First-principles data

Crystal; Space group; System; Method; Remark; Result
AlBr2Cl adsorbed on the Al-terminated (110) surface of γ-TiAl; -; -; optB88-vdW//rev-vdW-DF2; the same calculation in rev-vdW-DF2 missed its lab check on binding energies; "harmonic free energy of adsorption at 10 Pa (200 °C) -0.74 eV; harmonic free energy of adsorption at 10 Pa (300 °C) -0.48 eV; harmonic free energy of adsorption at 10 Pa (400 °C) -0.22 eV"
dissociative electron ionisation of an isolated SiHFBrI molecule into SiHFI⁺, atomic bromine and 2 outgoing electrons; -; -; ωB97M-V//ωB97X-D3(BJ); not checked against measurements; thermochemical threshold energy at 0 K 11.63 eV
bare Cu(100); -; ordered monolayer of the carboxylic acid C11H5F17O2 (R-COOH → RCOO* + ½ H2, R = 1H,1H,2H,2H-perfluorodecyl), 2.63 molecules per nm², 1 per cell; BEEF-vdW on rev-vdW-DF2 geometries; "this kind of calculation missed its lab check; such changes were mostly too negative"; change in work function on coating 0.62 eV
Zn substituting for one Co atom at a depth of 2.1 Å in Al/Co-terminated CoAl(110); -; -; rev-vdW-DF2; -; "height of Zn above the clean surface's top atoms -1.93 Å; displacement of Zn from the lattice site 0.21 Å; distance from Zn to the nearest Al 2.54 Å; distance from Zn to the nearest Co 2.62 Å; Bader charge of Zn -0.61 e; largest displacement of a host atom 0.28 Å"
Cl on O's site in amorphous In-Ga-Zn oxide (In:Ga:Zn = 2:1:1); -; at an O site originally bonded to Zn at 1.94 Å, In at 2.12 Å, In at 2.14 Å, In at 2.19 Å, Fermi level at the conduction band minimum, against ½Cl2 and ½O2; HSE06 (relaxed in HSE06); "a learned potential made the glass; not checked against measurements; one site in one model; includes a lasting rearrangement of the glass"; formation energy (charge -1) 2.93 eV
C at the Ir(111)/α-quartz SiO2(0001) coincidence interface with O-terminated SiO2; -; 0.83 nm² of interface per solute atom, surface cell ratio 13:4, relative rotation 13.9°, residual SiO2 strain -0.4% / -0.4%; RPBE; "the same calculation in r2SCAN missed its lab check; an idealized interface, with no sites tried inside the SiO2; the partner has distorted; a lower, rearranged form isn't counted; the fracture surfaces are metastable; the bare oxygen-rich face may have a lower form"; Rice-Wang change in the work of separation per solute atom (negative if embrittling) (solute on the Ir fracture surface) 0.00 eV
tetragonal perovskite PbTiO3; -; interstitial Cr; r2SCAN with HSE06 band edges; "a lower state may be missing; less sure for a partly filled d or f shell; a charge may not be stable; an unsure finite-size correction; the host's gap is unsure"; "transition level above valence band (+5/+4) 0.14 eV; transition level below conduction band (+5/+4) 2.92 eV; transition level above valence band (+4/+3) 0.24 eV; transition level below conduction band (+4/+3) 2.81 eV"
α-cristobalite SiO2(101) with an F coverage of 4.9 nm⁻²; -; ligand transfer F* + AlCl2(CH3) → Cl* + AlFCl(CH3), which hands Cl to a top Si atom (originally bonded to 3 O and 1 F), 1.63 nm² supercell; ωB97M-V//r2SCAN+rVV10; not checked against measurements; "adsorption energy before reaction (negative if bound) -0.68 eV; reaction energy (from the separated reactants to the separated products) 0.26 eV; reaction energy (from the separated reactants to the adsorbed products, before desorption) -0.06 eV; desorption energy of the gaseous product 0.32 eV"
CdTe; F-43m, No. 216; substitutional Cu on the Cd site at the (111) intrinsic stacking fault, defect charge of -1; HSE06 on r2SCAN geometries; not checked against measurements; "segregation energy (on the site nearest the fault plane, negative if bound, from the side of the polar fault on which the guest's energy is lower) 0.032 eV; segregation energy (on the lowest site near the fault, negative if bound, from the side of the polar fault on which the guest's energy is lower) 0.021 eV"
O-covered Mo(110) (0.50 ML, threefold sites, 2×1); -; "C atom (bonded to H, C and N; one of 2 alike) of intact adsorbed 1,3-dimethylimidazol-2-ylidene, adsorbed at an areal density of 0.89/nm²"; RPBE ΔSCF on r2SCAN+rVV10 geometries; not checked against measurements; core-level C 1s binding-energy shift (relative to C bonded to H, C and N in gaseous IMe, after adding the adsorbate-free surface's work function) -0.13 eV
amorphous Si3N4 surface with 4.3 NH2 nm⁻² and 4.3 NH nm⁻²; -; "reaction [C4H10O3Si]H* + HfCl4 → [C4H10O3Si]HfCl3* + HCl at a full inhibitor layer of butyltrihydroxysilane (bound by Si(nBu)(OH)3 + NH2* → SiC4H11O3* + NH3; 3.4 per nm²), less one molecule per cell,, in-plane cell area 1.16 nm², pressure of the gas 10 Pa"; transition-state theory on rev-vdW-DF2//r2SCAN+rVV10; "not checked against measurements; its edge-sharing tetrahedra may be unusually reactive; no saddle was found; one patch of a glass that a learned potential made; the products lie above the transition state; the reference layer relaxed to a lower form; the slab has a lower form; with estimated vibrations"; log10 of the reaction probability per collision (250 °C) 0.0
hexagonal La2O3; P-3m1, No. 164; N atom occupying an O lattice site next to a La vacancy defect, lowest-energy structure taken separately for each charge; DD-r2SCAN; not checked against measurements; "lowest principal value of the elastic dipole (positive if it expands the crystal) (charge +2, Fermi level at the valence band top) 0.4 eV; middle principal value of the elastic dipole (positive if it expands the crystal) (charge +2, Fermi level at the valence band top) 1.1 eV; highest principal value of the elastic dipole (positive if it expands the crystal) (charge +2, Fermi level at the valence band top) 7.9 eV"